DFT results

The (10-10) surface of Fe2Ni (P-3m1) (16.8 Å film) was studied in DFT (LDA) (remark: doubtful), where its average DOS within approximately ±0.2 eV of the Fermi level equals 1.361 states/eV per atom, its spin polarization near the Fermi level equals -25.20 % and its maximum site-projected spin moment equals 2.592 μ_B.